We ran r2SCAN+rVV10 on a P4mm PbTiO₃(001) ferroelectric capacitor with SrO-terminated SrRuO₃(001) top and bottom electrodes in short circuit (17 cation planes thick, ending in TiO2, cubic perovskite SrRuO3 strained to fit the film, abrupt single-domain model, with Hf in place of all the outermost cations at its top interface, polarized away from the top interface, at the interface that the polarization points toward) (remark: not checked against measurements) and found that its areal density of contacts from the film's Ti to the electrode's Sr is 26.6 per nm², its shortest length of contacts from the film's Ti to the electrode's Sr is 3.44 Å, its mean length of contacts from the film's Ti to the electrode's Sr is 3.44 Å, its areal density of contacts from the film's Pb to the electrode's Sr is 6.6 per nm², its shortest length of contacts from the film's Pb to the electrode's Sr is 4.00 Å and its mean length of contacts from the film's Pb to the electrode's Sr is 4.00 Å.

We ran r2SCAN+rVV10 on a P4mm BaTiO₃(001) ferroelectric capacitor with SrO-terminated SrRuO₃(001) top and bottom electrodes in short circuit (17 cation planes thick, ending in TiO2, at -0.6% biaxial strain, cubic perovskite SrRuO3 strained to fit the film, abrupt single-domain model, at the interface that the polarization points away from) (remark: not checked against measurements) and found that its areal density of contacts from the film's Ti to the electrode's Sr is 25.7 per nm², its shortest length of contacts from the film's Ti to the electrode's Sr is 3.39 Å, its mean length of contacts from the film's Ti to the electrode's Sr is 3.39 Å, its areal density of contacts from the film's Ba to the electrode's Sr is 6.4 per nm², its shortest length of contacts from the film's Ba to the electrode's Sr is 3.91 Å and its mean length of contacts from the film's Ba to the electrode's Sr is 3.91 Å.